Simulation summary

1. orthorhombic YGaAl3N5 (space group Imm2), at the lattice parameters of InGaAl3N5: r2SCAN meta-GGA (remark: without LO-TO splitting) ω_max(Γ) 826 cm⁻¹